[r2SCAN on r2SCAN+rVV10 geometries] clean Ru(0001), O atom (bonded to C) of intact adsorbed Co(CO)3(NO), coverage 0.99 per nm² (remark: partly dissociated, with a bond stretched by over 18%): Bader charge on O in the ground state = -1.11 e
[r2SCAN] hexagonal lanthanum oxide (space group P-3m1), nearest-neighbor H_i–Ge_La pair, charge +2: QTAIM charge of a single O atom 1.4 Å away from the defect centre = -1.35 e, QTAIM charge of a single O atom 1.7 Å away from the defect centre = -1.35 e, QTAIM charge of a single O atom 2.2 Å away from the defect centre = -1.40 e, QTAIM charge of a single O atom 2.7 Å away from the defect centre = -1.34 e, QTAIM charge of a single O atom 2.8 Å away from the defect centre = -1.38 e, QTAIM charge of a single La atom 3.2 Å away from the defect centre = 2.11 e
[r2SCAN on r2SCAN+rVV10 geometries] α-cristobalite SiO2(101) with 4.9 single silanols per nm², surface O atom (bonded to Si, and to W of the adsorbate; 0.3 Å below the adsorbate-free surface's top heavy atom) beside the adsorbed product of the step O-WCl4* + BEt3 → O-WEtCl3* + BEt2Cl (earlier: WCl5 binds at O-H and loses Cl as HCl), coverage 0.61 per nm² (remark: the product may have lower forms): Bader charge on O in the ground state = -1.29 e, Bader charge of O with the core hole (hole charge included) = -0.80 e
[r2SCAN on r2SCAN+rVV10 geometries] H-terminated Si(110) (one H per top-layer Si atom), O atom (bonded to Ru; one of 2 alike) of intact adsorbed RuO4, coverage 0.80 per nm² (remark: at best metastable, as a reacted form is lower; a bond of the surface opens; less sure, as electrons probably drifted into a level that the hole pulls down): Bader charge of O with the core hole (hole charge included) = -0.46 e, screening electrons gained by the adsorbate with the core hole (Bader count, which overstates charge transfer) = 0.68
[r2SCAN] amorphous Al2O3 between W(110) electrodes with 6.2 more O per nm², O atom (bonded to 3 Al at 1.71 to 1.91 Å; 2.6 Å from the defect's centre; 5.3 Å into the amorphous Al2O3 from the electrode's outer plane) at an O vacancy (3.8 Å into the amorphous Al2O3 from the electrode's outer plane) in a stack (remark: one small model of the interface; the stack has a lower, rebuilt form; includes a wider rearrangement of the stack; a lower structure may be missing): Bader charge on O in the ground state = -1.72 e, screening charge (electrons gained) on the core-hole atom in bands within roughly 1 eV of EF = 0.02
[r2SCAN on r2SCAN+rVV10 geometries] clean (110)-oriented InP surface, O atom (bonded to Mo, and to In of the surface; one of 2 alike) of intact adsorbed MoO2Cl2, coverage 0.68 per nm²: Bader charge on O in the ground state = -0.92 e, CLS_max − CLS_min for O 1s over like atoms (initial state) = 0.30 eV
[r2SCAN] m-zirconia, nearest-neighbor V_O–Nb_Zr pair, charge +1, on the O site with 3 Zr at 2.05 to 2.16 Å (remark: the vacancy's electrons may be shared out unevenly): Bader charge of one O atom 2.0 Å from the defect center (lower value of the 2 types at that distance) = -1.35 e, Bader charge of one O atom 2.0 Å from the defect center (higher value of the 2 types at that distance) = -1.27 e, QTAIM charge of a single O atom 2.1 Å away from the defect centre = -1.24 e, QTAIM charge of a single O atom 2.4 Å away from the defect centre = -1.35 e, QTAIM charge of a single Zr atom 2.5 Å away from the defect centre = 2.42 e, QTAIM charge of a single Zr atom 2.6 Å away from the defect centre = 2.48 e
[r2SCAN on r2SCAN+rVV10 geometries] (010) β-Ga2O3 hydroxylated to 5.8 bridging and 5.8 terminal OH/nm², O atom (in C2H6GaO3; bonded to O and C) of the adsorbed product of the step O-GaMe2* + O3 → O-GaMe(OOOMe)* (earlier: GaMe3 binds at O-H and loses Me as CH4), coverage 0.73 per nm² (remark: the product may have lower forms): Bader charge on O in the ground state = -0.54 e
[r2SCAN] HfZrO4 (space group Pc), Ta on Hf's site next to interstitial O, polar orthorhombic phase, Hf and Zr in alternate (001) planes, charge -1: QTAIM charge of a single O atom 2.9 Å away from the defect centre = -1.32 e, average net Bader charge of 2 oxygen atoms at a distance of 3.0 Å from the defect centre = -1.31 e, QTAIM charge of a single Zr atom 3.0 Å away from the defect centre = 2.67 e, QTAIM charge of a single O atom 3.3 Å away from the defect centre = -1.28 e, average net Bader charge of 3 oxygen atoms at a distance of 3.4 Å from the defect centre = -1.34 e, QTAIM charge of a single Hf atom 3.8 Å away from the defect centre = 2.65 e
[r2SCAN] amorphous HfO2 between TiN(001) electrodes, O atom (bonded to 3 Hf at 1.99 to 2.19 Å; 2.2 Å from the defect's centre; 3.6 Å into the amorphous HfO2 from the electrode's outer plane) at interstitial F (1.7 Å into the amorphous HfO2 from the electrode's outer plane) in a stack (remark: one small model of the interface; the stack has a lower, rebuilt form; includes a wider rearrangement of the stack; atoms move off their sites): Bader charge on O in the ground state = -1.32 e, screening charge (electrons gained) on the core-hole atom in bands within roughly 1 eV of EF = 0.00
[r2SCAN] h-boron nitride (space group P6_3/mmc), nearest-neighbor O_N–N_B pair, at the measured lattice, charge +1, atom: O with 2 B at 1.38 Å, part of the defect: ground-state Bader charge of O = -1.56 e
[r2SCAN on r2SCAN+rVV10 geometries] bare cubic TaN(100), distorted, O atom (bonded to C; one of 2 alike) of intact adsorbed W(CO)6, coverage 0.65 per nm² (remark: the thin slab distorts; the surface is metastable, as it has a lower form; a lower magnetic state wasn't used; a charge-transfer final state, so the main line may lie higher): Bader charge of O with the core hole (hole charge included) = -0.73 e, screening electrons gained by the adsorbate with the core hole (Bader count, which overstates charge transfer) = 0.88
[r2SCAN] monoclinic HfO2 (space group P21/c), La on Hf's site next to interstitial H, charge -2: QTAIM charge of a single O atom 1.9 Å away from the defect centre = -1.28 e, QTAIM charge of a single O atom 2.1 Å away from the defect centre = -1.28 e, QTAIM charge of a single Hf atom 2.7 Å away from the defect centre = 2.59 e, QTAIM charge of a single O atom 2.7 Å away from the defect centre = -1.35 e, average net Bader charge of 2 oxygen atoms at a distance of 2.8 Å from the defect centre = -1.29 e, QTAIM charge of a single O atom 2.9 Å away from the defect centre = -1.31 e
[r2SCAN] argutite (germanium dioxide), nearest-neighbor V_O–Sb_Ge pair, charge +1 (remark: the vacancy's electrons may be shared out unevenly): QTAIM charge of a single O atom 2.2 Å away from the defect centre = -1.28 e, average net Bader charge of 2 oxygen atoms at a distance of 2.3 Å from the defect centre = -1.29 e, QTAIM charge of a single Ge atom 2.3 Å away from the defect centre = 2.40 e, QTAIM charge of a single O atom 2.4 Å away from the defect centre = -1.28 e, QTAIM charge of a single Ge atom 2.6 Å away from the defect centre = 2.47 e, average net Bader charge of 2 oxygen atoms at a distance of 2.7 Å from the defect centre = -1.28 e
[r2SCAN] nickel monosilicide (space group Pnma), O bound to the Si vacancy, O next to 1 Si and 3 Ni: Bader charge on O = -1.36 e, QTAIM atomic basin volume of O = 10.9 Å^3
[r2SCAN on r2SCAN+rVV10 geometries] pristine anatase TiO2(101), O atom (bonded to C and Si, and to Ti of the surface) of intact adsorbed SiMe3(OMe), coverage 0.86 per nm²: Bader charge on O in the ground state = -1.36 e, Bader charge of O with the core hole (hole charge included) = -0.80 e, screening electrons gained by the adsorbate with the core hole (Bader count, which overstates charge transfer) = 0.12
[r2SCAN] romarchite (tin monoxide), nearest-neighbor Y_Sn–In_Sn pair, charge 0, atom: O with 3 Sn at 2.20 to 2.21 Å and 1 In at 2.34 Å, 2.3 Å from the defect: ground-state Bader charge of O = -1.31 e, change in O Bader charge relative to the perfect crystal = 0.01 e
[r2SCAN on r2SCAN+rVV10 geometries] Si3N4(0001) (β phase, OH: 6.0 nm⁻², NH: 6.0 nm⁻²), surface O atom (bonded to Si, and to Zn of the adsorbate; accepting an H bond from N; level with the adsorbate-free surface's top heavy atom) beside the adsorbed product of the step O-H* + ZnEt2 → O-ZnEt* + C2H6, coverage 0.67 per nm² (remark: the surface is metastable, as it has a lower form; the product may have lower forms): Bader charge on O in the ground state = -1.48 e, Bader charge of O with the core hole (hole charge included) = -0.85 e
[r2SCAN] ZrSiO4 (space group I41/amd), vacancy of Zr next to interstitial H, charge -1: QTAIM charge of a single O atom 3.6 Å away from the defect centre = -1.49 e, QTAIM charge of a single Si atom 3.6 Å away from the defect centre = 3.17 e, QTAIM charge of a single O atom 3.7 Å away from the defect centre = -1.49 e, QTAIM charge of a single Zr atom 3.8 Å away from the defect centre = 2.73 e
[r2SCAN] zirconium carbide (space group Fm-3m), migration of the oxygen interstitial, at rest O takes a site of C and pushes that atom out, at the highest saddle for diffusion in three dimensions, O next to 1 C: Bader charge on O = -1.34 e, QTAIM atomic basin volume of O = 8.8 Å^3
[r2SCAN on r2SCAN+rVV10 geometries] (111) surface of TiN with a full oxygen overlayer where the next nitrogen layer would lie and hydrogen on every third oxygen atom, surface O atom (bonded to 3 Ti, and to Al of the adsorbate; level with the adsorbate-free surface's top heavy atom; one of 2 alike) beside the adsorbed product of the step O-H* + AlMe3 → O-AlMe2* + CH4, coverage 1.08 per nm² (remark: an idealized termination; the product may have lower forms): Bader charge on O in the ground state = -1.42 e, Bader charge of O with the core hole (hole charge included) = -0.90 e
[r2SCAN on r2SCAN+rVV10 geometries] bare Ir(111), O atom (in CO; bonded to C) of the adsorbed product of the step W(CO)6 → W(CO)5* + CO*, coverage 0.98 per nm² (remark: the product may have lower forms): Bader charge on O in the ground state = -1.11 e, Bader charge of O with the core hole (hole charge included) = -0.69 e, screening electrons gained by the adsorbate with the core hole (Bader count, which overstates charge transfer) = 0.98
[r2SCAN on r2SCAN+rVV10 geometries] 2×1-reconstructed Ge(100) slab with both atoms of every dimer singly H-terminated, O atom (in HO3; bonded to 2 O) of reacted O3 (turned into HO3 (with H from the slab, on Ge)), coverage 0.78 per nm² (remark: other products may be lower; less sure, as electrons probably drifted into a level that the hole pulls down): Bader charge of O with the core hole (hole charge included) = 0.01 e, screening electrons gained by the adsorbate with the core hole (Bader count, which overstates charge transfer) = 0.46
[r2SCAN on r2SCAN+rVV10 geometries] a-Al2O3 functionalized with OH at 7.2 groups/nm², surface O atom (bonded to H and 2 Al; donating an H bond to O; 2.5 Å below the adsorbate-free surface's top heavy atom) beside intact adsorbed Hf(OEt)4, coverage 0.45 per nm² (remark: one small patch, and a learned potential made the glass; the surface is metastable, as it has a lower form; a bond of the surface opens): Bader charge on O in the ground state = -1.55 e, Bader charge of O with the core hole (hole charge included) = -0.90 e